First-principles data

clean TiN(100) slab, surface N atom (bonded to 5 Ti, and to Si of the adsorbate; 0.3 Å above the adsorbate-free surface's top heavy atom) beside the adsorbed product of the step SiMe3(NMe2) → SiMe3* + NMe2*, coverage 0.86 per nm² by r2SCAN+rVV10 (remark: the product may have lower forms) -> shortest bond length N-Ti 2.23 Å, longest bond length N-Ti 2.43 Å, bond length N-Si (to the adsorbate) 1.75 Å